| Compound | Symmetry | Case | Theory | Remark | Result |
|---|---|---|---|---|---|
| amorphous HfO2 with 6.7 OH per nm² | - | band of the bend of OH bonded to two Hf (the highest in wavenumber of 6 such; one mode per cell), 1.2 nm² cell | rev-vdW-DF2 | not checked against measurements; one small patch, and a learned potential made the glass | IR intensity per cell with the field normal to the surface 3.2 km/mol |
| heterobilayer of HfSSe atop ZrS₂ obtained from AbC CaB stacking by shifting the upper layer 5/12 of the cell's long diagonal, S-Hf-Se from the bottom | - | AbC AbC at 1/3, sites lettered bottom first, anions capitalized, common strained lattice | r²SCAN+rVV10 | not checked against measurements | ΔE_stack vs. AbC AbC 10.89 meV per unit cell; perpendicular distance between facing atomic planes of neighbouring layers 3.081 Å; electrostatic potential jump from the vacuum below to the vacuum above -21.5 mV |
| 0.25 ML O(hcp)/Ru(0001)-(2×2) | - | Si atom (in C4H11NSi; bonded to H and N, and to O and Ru of the surface) of reacted SiH3(NEt2) (split into C4H11NSi (on O and Ru) and 2 × H (on Ru)), coverage 0.99 × 10¹⁴ cm⁻² | PBEsol ΔSCF on r²SCAN+rVV10 geometries | its lab check passed, but had no case like this; other products may be lower | Si 2p3/2 core-level binding energy relative to E_F (calibrated against one experimental peak) 100.18 eV |
| Al_1 on monolayer MoTe₂ | - | - | rev-vdW-DF2 | the same calculation in r2SCAN+rVV10 missed its lab check on metal adatoms; the program warned about an electronic state | adsorption energy relative to the free atom (negative = bound) -1.334 eV |
| polar orthorhombic (Pca21) HfO₂ with Nd on 6.25% of the cation sites and compensating vacancies on 1.56% of the O sites | - | -2% biaxial strain relative to the polar phase's (001) plane, lowest-energy orientation for this phase, one Hf₃₀Nd₂O₆₃ SQS cell | DFT (PBEsol) | not checked against measurements | energy difference from the polar Pca2_1 film, E − E_film(Pca2_1) -22.7 meV per formula unit |
| α-cristobalite SiO₂(101) with a single-silanol surface concentration of 4.9 × 10¹⁴ cm⁻² | - | reaction O-H* + AsCl3 → O-AsCl2* + HCl (first ligand exchange), in-plane supercell area of 1.63 nm² | r²SCAN+rVV10 | - | highest occupied level of the slab relative to the vacuum level after the reaction and removal of any gaseous product -7.87 eV; lowest unoccupied eigenvalue of the final-state slab (E_vac = 0, any gas-phase product removed) -2.49 eV; outward dipole moment change Δμ per cell after the reaction step, relative to the surface before it, excluding any gas-phase product 0.22 e Å |
| amorphous Ga-Zn mixed oxide with a molar Ga-to-Zn ratio of 2:1 | - | O atom (bonded to 1 Ga and 2 Zn; 2.99 Å from the defect) at an O vacancy holding one H (charge -1; as H on metal; the missing O was bonded to 2 Ga and 1 Zn; nearest metals Ga at 1.6 Å, Zn at 1.8 Å, Ga at 3.1 Å, Zn at 3.4 Å and Ga at 3.5 Å) | LAK on r²SCAN geometries | such values missed their lab check; a learned potential made the glass; metals trap two of the electrons | electric quadrupole coupling constant C_Q of the O-17 nucleus 4.65 MHz |
| bare α-Al2O3(1-102) | - | surface Al atom (bonded to 5 O, and to Cl of the adsorbate; 0.3 Å below the adsorbate-free surface's top heavy atom) beside intact adsorbed HfCl4, coverage 0.82 per nm² | r²SCAN+rVV10 | - | smallest bonded Al–O distance 1.83 Å; largest bond length d(Al–O) 1.98 Å; bond length between surface Al and adsorbate Cl 2.30 Å |
| Mo(110) (clean) | - | band of the Si-H stretch of SiH bonded to four Mo (one mode per cell) at the reacting site after the step SiH2* → SiH* + H* (earlier: SiH4 dissociates at its bond to H, then the fragment gives H to the face), in-plane cell area of 1.1 nm² | r²SCAN+rVV10 | such values missed their lab check in r2SCAN+rVV10; the product may have lower forms | harmonic vibrational frequency 2156 cm⁻¹; fundamental frequency in the Morse oscillator model 2074 cm⁻¹; harmonic frequency with H replaced by D 1553 cm⁻¹ |
| 4H-SiC | P6₃mc | Re_{Si}, 4H polytype, charge 0, spin 1/2, on the hexagonal site of Si, about Cs symmetry, nucleus: C with 3 Si at 1.86 to 1.87 Å and 1 Re at 2.01 Å, 2.01 Å from the atom with the most spin | r²SCAN on HSE06 geometries | a mean over unlike nuclei or directions; in a test radical the isotropic part was over 25% off the all-electron value | A_iso(¹³C) -6.92 MHz; ¹³C anisotropic hyperfine parameter b (A∥ = a + 2b) 2.90 MHz |
| amorphous InGaZnO₄ surface at a coverage of 6.9 OH per nm² | - | N atom (in C4H13N2OZr; bonded to 2 C and Zr, and to Ga of the surface) of the adsorbed product of the step O-Zr(NMe2)3* + H2O → O-Zr(NMe2)2(OH)* + HNMe2 (earlier: Zr(NMe2)4 binds at O-H and loses NMe2 as HNMe2), coverage 0.86 × 10¹⁴ cm⁻² | HSE06 ΔSCF on r²SCAN+rVV10 geometries | its lab check passed, but had no case like this; one small patch, and a learned potential made the glass; the surface is metastable, as it has a lower form; the product may have lower forms | E_B(N 1s) (adsorbate-free surface E_vac = 0, calibrated to one experimental line) 403.66 eV |
| Rh(111) (clean surface) | - | surface Rh atom (bonded to 9 Rh, and to Cl of the adsorbate; level with the adsorbate-free surface's top heavy atom; one of 4 alike) beside intact adsorbed WOCl4, coverage 1.01 × 10¹⁴ cm⁻² | RPBE ΔSCF on r²SCAN+rVV10 geometries | its lab check passed, but had no case like this; partly dissociated, with a bond stretched by over 18%; at best metastable, as a reacted form is lower | Rh 3d5/2 core-level binding energy relative to E_F (calibrated against one experimental peak) 306.84 eV; Rh 3d5/2 core-level shift with respect to the substrate line -0.38 eV |
| clean Ge(100)-p(2×2) with buckled dimers | - | band of the skeletal bend at N bonded to two C and Ge (mixed with the Ge-N stretch of N bonded to two C and Ge; skeletal bend at Ge bonded to three Ge and N; one mode per cell) at the reacting site after the step Hf(NMe2)4 → Hf(NMe2)3* + NMe2*, in-plane cell area of 1.3 nm² | r²SCAN+rVV10 | the product may have lower forms | share of the assigned vibration in the band 37 % |
| C interstitial near the SiO₂/4H-SiC(112̄0) interface | - | a-SiO₂, distance to interface 2 = 4.6 Å, q = +2: bonds to 1 O + 1 Si, q = -2: bonds to 1 O + 2 Si | HSE06 hybrid DFT | one site in one model; this method missed its lab check | a_iso (17O, atom with the most spin, q = +1) -30.1 MHz |
| amorphous 1:1:4 indium-gallium-zinc oxide | - | O vacancy (charge 0) | r2SCAN meta-GGA | not checked against measurements; a learned potential made the glass; with the core hole its sign may differ; some sites may ionize in a larger cell; some sites include a lasting rearrangement of the glass | initial-state ΔE_B(O 1s) (mean for the defect's O neighbors within 4 Å, referenced to the same atoms in the defect-free cell, averaged over 25 sites) 0.01 eV; initial-state O 1s core-electron binding energy shift (ΔCEBE) from the same atoms in the defect-free host, averaged over O within 4 Å of the defect, minimum of 25 sites sampled -0.27 eV; maximum over 25 defect sites of the mean initial-state O 1s core-level binding-energy shift of O atoms within 4 Å of the defect, relative to the same atoms without the defect 0.21 eV; scatter (1σ) of the initial-state O 1s binding-energy shift among 25 sites, each averaged over the O within 4 Å of the defect, relative to the same atoms without it 0.10 eV |
| antipolar orthorhombic (Pbca) ZrO2 with Sr on 3.12% of the cation sites and Mo on 3.12% of the cation sites | - | stress-free, one quasi-random Zr30SrMoO64 cell | r²SCAN+rVV10 | - | effective CN of O 3.3; average first-shell bond length of O 2.138 Å |
| gaseous [GaBr3]2 | - | name: gallium tribromide dimer | G0W0@ωB97X-D3(BJ)//ωB97X-D3(BJ) | not checked against measurements | electron binding energy of occupied level 14, numbered downward from the highest with degenerate levels taken together 28.0 eV; electron binding energy of occupied level 15, numbered downward from the highest with degenerate levels taken together 28.1 eV |
| HCOO on acac-precovered Ir(111) (1.9 acac/nm²) | - | 1.61 nm² cell, acac: acetylacetonate | rev-vdW-DF2 | this method missed its lab check on clean surfaces; the clean surface's cell may differ in width | coverage-induced change in adsorption energy from the clean surface (positive if weaker) -0.08 eV |
| O vacancy near the interface of SiO₂ on the polar faces of Al₀.₂₅Ga₀.₇₅N | - | 4.7 Å deep in a-SiO₂ on N-face Al₀.₂₅Ga₀.₇₅N (0001̄), interface 2, 2 Si neighbours | HSE06 hybrid DFT | one site in one model; its rebonding leaves an atom further out short of a bond | total spin magnetic moment (q = +1) 1 Bohr magnetons; smallest Si-Si interatomic distance across the vacant site (charge state +1) 4.06 Å; peak single-atom spin from Hirshfeld population analysis, on Si, in the +1 charge state 0.65 Bohr magnetons |
| wurtzite ZnO | P63mc | Li on Zn's site next to Mg on Zn's site, charge 0, spin 1/2, about Cs symmetry | DD-PBE0 on HSE06 geometries | - | total lithium spin population 0.00 electrons; total magnesium spin population 0.00 electrons; total oxygen spin population 0.96 electrons; total zinc spin population 0.04 electrons |
| amorphous Ga-Zn mixed oxide with a molar Ga-to-Zn ratio of 1:1 | - | Zn atom (bonded to 5 O at 1.94 to 2.16 Å), defect-free, melt-quenched sample 8 | HSE06 on r²SCAN geometries | such values missed their lab check; a learned potential made the glass | ⁶⁷Zn quadrupole coupling C_Q (eQV_zz/h) 19.8 MHz |
| amorphous In-Zn mixed oxide with a molar In-to-Zn ratio of 1:3 | - | In atom (neighbours O at 2.07, 2.09, 2.09, 2.13 and 2.27 Å; nearest metal Zn at 3.03 Å; 2.8 Å from the defect) at interstitial H (charge +1; as a hydroxyl; nearest metals Zn at 2.4 Å, Zn at 2.5 Å, Zn at 2.7 Å, In at 2.8 Å and Zn at 3.0 Å) | LAK on r²SCAN geometries | such values missed their lab check, which had only other elements; a learned potential made the glass | ¹¹⁵In C_Q 291 MHz; asymmetry parameter of the nuclear quadrupole interaction 0.36 |
| aqueous oxidation of the Si-Si bond of Si(OH)-Si at a corner of a ten-atom cage cut from silicon and capped with H, as on a (111) face (a cluster model of silicon) by H2O2 with F⁻ | - | 3 extra explicit H2O, preassociated etchant at 1 mol/L, multistep oxidation | LC-ωPBE-D3(BJ)/SMD//B3LYP-D4 | this method missed its lab check | maximum Gibbs energy rise from the reactants or any minimum to a later transition state at 25 °C 97.7 kJ/mol; log10 of the pseudo-first-order Eyring rate constant per bond in s⁻¹ at 25 °C and 1 mol/L preassociated etchant -4.3 |
| alpha-quartz GeO2 | P3121 | F on O's site next to Y on Ge's site, charge +1, spin 1/2, about C1 symmetry, nucleus: F with 1 Ge at 1.82 Å and 1 Y at 2.19 Å, part of the defect, 2.94 Å from the atom with the most spin | r²SCAN on HSE06 geometries | - | Voronoi atomic spin population ρ -0.001 electrons |
| a free-standing (001) film of 6 cation layers cut from monoclinic (P21/c) Hf0.5Zr0.5O2 | - | Hf and Zr in alternate planes, 2×1 cell, bare, doped with 2 Dy for Hf and 1 O vacancy per 53 Å² cell, dopants in the outermost cation layer at the face with the lower vacuum level before doping | r²SCAN on r²SCAN+rVV10 geometries | the same calculation in r2SCAN+rVV10 missed its lab check | Dy segregation energy from the middle of the slab, negative values favourable -0.691 eV per Dy |
| bilayer of GaSe-type Ga2SeTe (Se-Ga-Ga-Te from the bottom) on SnSe2 in AbC CaaC stacking | - | bottom-up stacking notation, uppercase anions, strained into a commensurate 1×1 cell | DFT-LDA | not checked against measurements; rough, as the gap is nearly or fully closed | energy relative to AbC AbbA stacking 89.98 meV per unit cell; perpendicular distance between facing atomic planes of neighbouring layers 3.754 Å; electrostatic potential jump from the vacuum below to the vacuum above 547.4 mV |
| [Ti(OH)₄(H₂O)₂](aq) + NH₃(aq) = [Ti(NH₃)(OH)₄(H₂O)](aq) + H₂O | - | - | PBE0-D3(BJ)/SMD//B3LYP-D4 with no outer waters | not checked against measurements, and ωB97M-V/SMD's mean absolute error on binding constants is 9.3 log units | logarithmic equilibrium constant log K at 25 °C 3.7 |
| InP | - | Fe_{In}, charge -1, spin 2, about D2d symmetry, nucleus: In with 4 P at 2.54 to 2.57 Å, 4.12 Å from the atom with the most spin, mean of 4 alike | PBEsol on HSE06 geometries | a mean over unlike nuclei or directions; another electronic state than HSE06's | Voronoi atomic spin population ρ 0.011 electrons |
| ScF₃(100) surface at its five-coordinated site | - | ligand transfer F* + TiCl4 → Cl* + TiFCl3, which hands Cl to a top Sc atom (originally bonded to 5 F; already with 1 Cl in place of as many F), surface area of 1.62 nm² per cell | RPBE//r²SCAN+rVV10 | r2SCAN+rVV10 missed its lab check on barriers; a higher saddle may lie on the way; a lower path may exist; other bonds change too; the saddle covers only part of the step | forward activation barrier starting from the adsorbed reactant 0.14 eV; transition state energy with respect to the separated reactants 0.19 eV; E_a,overall (largest rise from any state to a later one, incl. desorption) 0.19 eV |
| Pd(111) + 1.0 Br nm⁻² (terrace) | - | etch step *Pd + *Br → PdBr(g) (the Pd is an adatom, and takes Br from the terrace), surface area of 1.05 nm² per cell | RPBE//r²SCAN+rVV10 | not checked against measurements; its electronic state is in doubt; the open-shell product is less sure | E_rxn to the isolated products 2.07 eV; energy change on desorption of the gaseous product 2.04 eV |
| gaseous (COF)2 | - | name: oxalyl fluoride | binary-encounter-Bethe (BEB) theory on G0W0 levels//ωB97X-D3(BJ) | not checked against measurements | total ionization cross section at an incident electron energy of 15 eV 0.122 Å²; total ionization cross section at an incident electron energy of 20 eV 1.06 Å²; total ionization cross section at an incident electron energy of 30 eV 3.44 Å²; total ionization cross section at an incident electron energy of 50 eV 6.16 Å²; total ionization cross section at an incident electron energy of 70 eV 7.32 Å²; total ionization cross section at an incident electron energy of 100 eV 7.83 Å² |
| monoclinic ZrO2 | P21/c | Ge on Zr's site next to Ge on Zr's site, charge +1, spin 1/2, about Ci symmetry, nucleus: O with 1 Ge at 1.85 Å and 2 Zr at 2.26 to 2.73 Å, with the most spin, mean of 2 alike | r²SCAN on HSE06 geometries | - | eQV_zz/h at the ¹⁷O nucleus 7.03 MHz; Voronoi atomic spin population ρ 0.474 electrons |